rhombohedral BiFeO3 (space group R3c), As substituting for Fe, 1 in 8 by r2SCAN+rVV10 => energy of substitution 2.73 eV
rhombohedral NiCoHf₂Si₂ (space group No. 160), Sb-for-Si substitution (SbSi) (next to 3 Co and 1 Ni), sublattice concentration 1/8 by PBEsol => energy of substitution -0.18 eV
rock salt indium(III) arsenide (space group No. 225), Sn-for-In substitution (SnIn), sublattice concentration 1/16 by PBEsol (remark: doubtful) => energy of substitution -0.24 eV
tetragonal ruthenium oxide (RuO₂) (space group No. 136), Se-for-O substitution (SeO), sublattice concentration 1/16 by HSE06 (remark: doubtful: it includes the strain energy of another functional's geometry) => energy of substitution 4.11 eV